ClCu2N (C2)
functional: PBE+D4
volume per atom: 14.6 A^3/atom

CdZn2S2Se (I-4m2), -1% uniaxial strain along [100]
functional: PBEsol
computed smallest direct gap: 1.218 eV

delta-TiH2 (Fm-3m)
functional: RPBE
near-Fermi-level density of states (DOS, window half-width ≈ 0.2 eV): 0.566 states/eV per atom
⟨vF⟩: 1.929 10⁵ m/s
direction-averaged ωp: 2.927 eV
(ρλ)_avg over directions: 10.69 10⁻¹⁶ Ω m²

AsGaInN (R3m)
functional: PET-OMat-S (machine-learned potential)
C11: 45.90 GPa
C12: 153.5 GPa
C13: 78.84 GPa
C33: 115.4 GPa
C44: 42.83 GPa